{"compound": "HgCdO2", "space_group": "C2/m", "method": "r²SCAN", "largest eigenvalue of κ_lat (r2SCAN, phonon BTE, T = 300 K) [W/mK]": 16.61}
{"compound": "WTe₃O₁₂", "space_group": "#148", "system": "temperature: 300", "method": "r2SCAN+rVV10", "largest eigenvalue of κ_lat (r2SCAN, phonon BTE, T = 300 K) [W/mK]": 43.97, "Tr(κL)/3 of the isotopically pure material at 300 K (BTE, r2SCAN functional) [W/mK]": 35.17, "Γ_4ph/Γ_total of heat-carrying phonons at 300 K (r2SCAN, BTE) [%]": 3.0, "κ-weighted median phonon MFP (r2SCAN, BTE, 300 K) [nm]": 80.8, "r2SCAN-BTE κl ∥ a at 300 K [W/mK]": 29.79, "lattice thermal conductivity along the b axis at 300 K (BTE, r2SCAN) [W/mK]": 29.79}
{"compound": "rippite (KNbSi₂O₇)", "method": "r²SCAN", "largest eigenvalue of κ_lat (r2SCAN, phonon BTE, T = 300 K) [W/mK]": 2.25}
{"compound": "SrTe₂", "space_group": "#140", "method": "r2SCAN+rVV10", "largest eigenvalue of κ_lat (r2SCAN, phonon BTE, T = 300 K) [W/mK]": 2.09}
{"compound": "MgCd₂ZnO₄", "space_group": "#74", "method": "r²SCAN", "largest eigenvalue of κ_lat (r2SCAN, phonon BTE, T = 300 K) [W/mK]": 5.26}
{"compound": "chalcopyrite NaPN2", "space_group": "I-42d", "method": "r²SCAN", "largest eigenvalue of κ_lat (r2SCAN, phonon BTE, T = 300 K) [W/mK]": 18.50}
{"compound": "AgMg₂InTe₄", "space_group": "#121", "method": "r2SCAN+rVV10", "largest eigenvalue of κ_lat (r2SCAN, phonon BTE, T = 300 K) [W/mK]": 2.53, "κL enhancement of the isotopically pure crystal over natural abundance at 300 K in r2SCAN with van der Waals interactions [%]": 1.16}
{"compound": "chalcopyrite copper indium sulfide", "system": "temperature: 300", "method": "r²SCAN", "largest eigenvalue of κ_lat (r2SCAN, phonon BTE, T = 300 K) [W/mK]": 9.58, "Tr(κL)/3 of the isotopically pure material at 300 K (BTE, r2SCAN functional) [W/mK]": 9.13, "Γ_4ph/Γ_total of heat-carrying phonons at 300 K (r2SCAN, BTE) [%]": 22.1, "κ-weighted median phonon MFP (r2SCAN, BTE, 300 K) [nm]": 221.5, "r2SCAN-BTE κl ∥ a at 300 K [W/mK]": 8.86, "lattice thermal conductivity along the b axis at 300 K (BTE, r2SCAN) [W/mK]": 8.86, "experiment": "thermal conductivity = 0.037 W/(cm K) (chalcopyrite)"}